Simulation summary

ordered Al0.5Ga0.5N (R3m, #160), -1.6% isotropic strain within the (0001) plane | M06-HF | computed minimum direct band gap: 10.67 eV
Pb4SnSTe4 (R-3m, #166), +1% isotropic strain within the (10-10) plane | HSE06 | perpendicular strain ε_⊥ along the (10-10) normal: -0.842 %
MgPb2SnTe4 (P2/m, #10) | LDA | ΔH_f: -0.47 eV/atom
Rb3LuBr4Cl2 (P-1, #2) | r²SCAN | V/N: 37.7 A^3/atom